r²SCAN predicts that Zn3PdRh2Zr3 (space group P-62m) has a volume of 16.9 Å³ per atom.
r²SCAN+U+rVV10 predicts that Mn(HSO4)2·H2O (space group P21/c) has a volume of 10.1 Å³ per atom.
r²SCAN predicts that CuCoZr4 (space group P4/mcc) has a volume of 18.7 Å³ per atom.
r²SCAN gives RhIn3Rb3O8 (space group R-3m) a volume of 15.9 Å³ per atom.
r²SCAN+U+rVV10 gives GeV2Br6 (space group C2/m) a volume of 26.9 Å³ per atom.
r²SCAN predicts that RhPdLiO4 (space group Imma) has a volume of 11.1 Å³ per atom.
r²SCAN predicts that PtBa5 (space group Cm) has a volume of 54.1 Å³ per atom.
r²SCAN predicts that Zn5Hf4Y (space group P4/mmm) has a volume of 18.5 Å³ per atom.
r²SCAN gives HfNpK2O6 (space group Fm-3m) a volume of 14.3 Å³ per atom.
r²SCAN+U predicts that Fr2Cu3FeF12 (space group C2/m) has a volume of 15.4 Å³ per atom.
r²SCAN+rVV10 gives H10B2N2 (space group Pc) a volume of 7.2 Å³ per atom.
r²SCAN predicts that Pu2PdCsS4 (space group Cmcm) has a volume of 25.6 Å³ per atom.